Simulation summary

We ran OFR2 on the (100) surface of LaRhAgGa2 (P4/nmm) (8.6 Å film) and found that its N(E) within ~0.2 eV of EF is 0.705 states/eV per atom.